Task: estimate the r²SCAN result for DyTi2Ga4 in I4/mmm.
Answer: average Bader volume of Dy 17.0 Å³, average Bader volume of Ti 12.4 Å³ and average Bader volume of Ga 20.4 Å³

Task: estimate the r²SCAN result for Ca5PdPt2 in I4/mcm.
Answer: n(Pd 4d) per atom summed over filled states 9.7, band center ε_4d − EF of occupied Pd states -2.53 eV, n(Pt 5d) per atom summed over filled states 9.5 and band center ε_5d − EF of occupied Pt states -3.10 eV